We ran r2SCAN on the (100) surface of Ru2CuAl3 [P4/nmm] (6.3 Å film) and found that its ⟨d_NN⟩ is 2.521 Å, its slab thickness d between the centres of the outermost atoms is 4.343 Å and its shortest interatomic distance d_min is 2.447 Å. When the Ga2AlNAs2 (010) surface [Cm] (3.7-Å-thick slab) is calculated with r2SCAN, the ⟨d_NN⟩ is 2.022 Å, the slab thickness d between the centres of the outermost atoms is 2.890 Å and the shortest interatomic distance d_min is 1.810 Å. We ran r2SCAN on the (010) surface of W5Ag3 [Immm] (11.3 Å film) and found that its ⟨d_NN⟩ is 2.668 Å, its slab thickness d between the centres of the outermost atoms is 9.414 Å and its shortest interatomic distance d_min is 2.582 Å. When the SrCo2GeP (100) surface [I4mm] (7.5-Å-thick slab) is calculated with r2SCAN, the ⟨d_NN⟩ is 2.360 Å, the slab thickness d between the centres of the outermost atoms is 6.077 Å and the shortest interatomic distance d_min is 2.095 Å. When a film, in (10-10) orientation, of La3RhNi2Sn3 (slab thickness of about 13 Å, indexed in the ordered cell, La atoms nearest the surface replaced with Y) is calculated with PBEsol, the ⟨d_NN⟩ is 2.748 Å, the thickness between the outermost atoms is 11.00 Å and the d_NN between a substituted site and the rest of the film is 2.724 Å. When a nanosheet of RhSb3S8 [R-3m] (2-layer slab) is calculated with r2SCAN+D3(BJ), the ⟨d_NN⟩ is 2.475 Å, the thickness between the outermost atoms is 8.894 Å and the average spacing between neighboring layers is 5.753 Å. We ran r2SCAN on the Ba2SrMg (110) surface [P4/mmm] (12.2-Å-thick slab) and found that its ⟨d_NN⟩ is 3.781 Å, its slab thickness d between the centres of the outermost atoms is 9.443 Å and its shortest interatomic distance d_min is 3.602 Å. When a nanosheet of Mg3Sn5O8 [Cmm2] (1-layer slab) is calculated with HSE06+D3, the ⟨d_NN⟩ is 2.046 Å, the thickness between the outermost atoms is 2.313 Å, the length of lattice vector a is 10.84 Å and the lattice constant b is 10.85 Å. We ran r2SCAN on the HfNbTi2O8 (010) surface [Cmmm] (10.0-Å-thick slab) and found that its ⟨d_NN⟩ is 1.931 Å, its slab thickness d between the centres of the outermost atoms is 9.218 Å and its shortest interatomic distance d_min is 1.826 Å. When the Hf4BiAsP2 (11-20) surface [P-6m2] (5.6-Å-thick slab) is calculated with r2SCAN, the ⟨d_NN⟩ is 2.538 Å, the slab thickness d between the centres of the outermost atoms is 4.799 Å and the shortest interatomic distance d_min is 2.425 Å. We ran HSE06 on the HgZn2S3 (11-20) surface [P3m1] (9.7-Å-thick slab) and found that its ⟨d_NN⟩ is 2.338 Å, its slab thickness d between the centres of the outermost atoms is 8.663 Å and its shortest interatomic distance d_min is 2.257 Å. When the Y2PtTe (11-20) surface [R3m] (12.4-Å-thick slab) is calculated with r2SCAN, the ⟨d_NN⟩ is 2.845 Å, the slab thickness d between the centres of the outermost atoms is 10.92 Å and the shortest interatomic distance d_min is 2.677 Å. We ran r2SCAN on the Sc2Co2Si (100) surface [C2/c] (12.7-Å-thick slab) and found that its ⟨d_NN⟩ is 2.395 Å, its slab thickness d between the centres of the outermost atoms is 11.10 Å and its shortest interatomic distance d_min is 2.236 Å. We ran r2SCAN on the (001) surface of Rb2VSe5 [C2] (9.8 Å film) (remark: not the ground state) and found that its ⟨d_NN⟩ is 2.608 Å, its slab thickness d between the centres of the outermost atoms is 8.189 Å and its shortest interatomic distance d_min is 2.222 Å. When a (010) film of Ca2AlSi (about 11 Å thick (on the ordered crystal's own axes), with Zr for the outermost Ca) is calculated with PBEsol, the ⟨d_NN⟩ is 2.758 Å, the thickness between the outermost atoms is 9.097 Å and the d_NN between a substituted site and the rest of the film is 2.704 Å. We ran r2SCAN+rVV10 on a nanosheet of MnAsS4 [C2/m] (1-layer slab) and found that its ⟨d_NN⟩ is 2.337 Å, its thickness between the outermost atoms is 2.728 Å, its length of lattice vector a is 3.384 Å and its lattice constant b is 5.928 Å. When a nanosheet of TeSe2 [R-3m] (2-layer slab) is calculated with HSE06+D3, the ⟨d_NN⟩ is 2.789 Å, the thickness between the outermost atoms is 9.681 Å and the average spacing between neighboring layers is 6.408 Å. When the (10-11) surface of Sc4Ir2Rh [R-3m] (7.6 Å film) is calculated with r2SCAN, the ⟨d_NN⟩ is 2.620 Å, the slab thickness d between the centres of the outermost atoms is 6.656 Å and the shortest interatomic distance d_min is 2.562 Å. When the CaLa2Pt2PdSn3 (010) surface [Amm2] (13.1-Å-thick slab) is calculated with r2SCAN, the ⟨d_NN⟩ is 2.855 Å, the slab thickness d between the centres of the outermost atoms is 11.68 Å and the shortest interatomic distance d_min is 2.723 Å. When a film, in (010) orientation, of Ti3V2C5 (thickness of about 8 Å, with substitution of the outermost Ti by Ta) is calculated with PBEsol, the ⟨d_NN⟩ is 2.030 Å, the thickness between the outermost atoms is 6.577 Å and the d_NN between a substituted site and the rest of the film is 2.026 Å. We ran r2SCAN on the VFeGa (110) surface [I4mm] (10.0-Å-thick slab) and found that its ⟨d_NN⟩ is 2.348 Å, its slab thickness d between the centres of the outermost atoms is 8.636 Å and its shortest interatomic distance d_min is 2.253 Å. We ran r2SCAN on the Sc3IrGa5 (10-10) surface [P-62m] (5.7-Å-thick slab) and found that its ⟨d_NN⟩ is 2.618 Å, its slab thickness d between the centres of the outermost atoms is 4.527 Å and its shortest interatomic distance d_min is 2.567 Å. When a (100) film of LaPdAuGe2 (about 9 Å thick (on the ordered crystal's own axes), with Ag for the outermost Au) is calculated with PBEsol, the ⟨d_NN⟩ is 2.637 Å, the thickness between the outermost atoms is 6.856 Å and the d_NN between a substituted site and the rest of the film is 2.607 Å. When the ordered Mg0.5Cd0.5Se (11-20) surface [R-3m] (7.9-Å-thick slab) is calculated with r2SCAN, the ⟨d_NN⟩ is 2.596 Å, the slab thickness d between the centres of the outermost atoms is 6.239 Å and the shortest interatomic distance d_min is 2.541 Å.